According to GGA-PBEsol, ordered Al0.6Ga0.4Sb0.4As0.6 in Cm (-1% (001) biaxial strain) has an energy relative to the unstrained cell of 1.822 meV/atom and a mean in-plane stress, positive in tension of -1.178 GPa.

According to LDA (VWN), Al2CuPt3 in P3m1 (+1.2% (0001) biaxial strain) has a calculated band gap of 0.00 eV.

According to HSE, ordered Mg0.75Cd0.25Se in R-3m has a calculated smallest direct gap of 2.346 eV.

When CdTe (zincblende, F-43m) is measured, the formation enthalpy is -22.1 kcal/mol. According to GGA-PBEsol, CdTe (cadmium telluride) in P42/mnm has a formation energy of -0.33 eV/atom.

At the PET-OMat-S (machine-learned potential) level, CdKSb in P63/mmc shows a formation energy of -0.39 eV/atom.

According to r²SCAN, LiMgN (lithium magnesium nitride) in F-43m has a volume of 10.1 Å³/atom.

Measurements on unstrained ZnSe (cubic, F-43m) find a band gap of 2.67 eV (300 K). According to GGA-PBEsol, zinc-blende ZnSe in F-43m (-0.5% uniaxial strain along [110]) has a calculated smallest direct gap of 1.219 eV.

According to GGA-PBEsol, Nb3Ni2 in I4/mmm has a density of states within about 0.2 eV of the Fermi level of 0.949 states/eV per atom, a shear modulus (Hill average) of 53.11 GPa, a Young's modulus (Hill average) of 146.2 GPa, an elastic constant C11 of 242.9 GPa, an elastic constant C12 of 203.0 GPa and an elastic constant C13 of 148.9 GPa.

At the evGW@r2SCAN level, BaSr3Li4Sb4 in C2/m shows a calculated smallest direct gap of 1.848 eV.

According to r²SCAN, MoLi3O3F3 in R3 (P = 1.5 GPa) has a lowest optical phonon at the zone centre (negative if imaginary) of 169.1 cm⁻¹, a mean electronic relative permittivity of 2.878, a long-wavelength refractive index (mean over directions) of 1.696 and a birefringence (extraordinary less ordinary index) of -0.137.

At the HSE level, ZnTi2La in P4mm shows a formation energy of 0.04 eV/atom.

At the PET-OMat-S (machine-learned potential) level, ScZrAl4 in F-43m shows a lowest optical phonon at the zone centre (negative if imaginary) of 161.0 cm⁻¹.